Simulation summary

Compound, Symmetry, Method, Hull distance [meV per atom], Cohesive energy [eV per atom], ρ [g/cm3]
Li2Sr4Si4ON8, P4/mnc, DFT-r2SCAN, 0.0, 5.21, 4.15